GaAlAsSb [Pmm2, #25] by r2SCAN meta-GGA -> E<sub>form</sub> -0.38 eV/atom
WTe2 [P-6m2], sheet, 1 layer by HSE06 hybrid DFT -> theoretical minimum direct band gap 1.459 eV, hole effective mass (harmonic mean over directions) 0.358 m_0